Calculated properties

Compound	System	Method	Remark	Minimum bond distance r$_{min}$(Hf–O) [Å]	Maximum Hf–O bond length [Å]	Substrate–adsorbate bond distance d(Hf–Cl) [Å]
HfO$_2$($\bar{1}$11) (monoclinic, clean surface)	surface Hf atom (bonded to 6 O, and to Cl of the adsorbate; 1.2 Å below the adsorbate-free surface's top heavy atom; one of 2 alike) beside the adsorbed product of the step HfCl3* → HfCl2* + Cl* (earlier: HfCl4 dissociates at its bond to Cl), at a coverage of 0.76/nm²	r2SCAN+rVV10	the product may have lower forms	2.02	2.32	2.70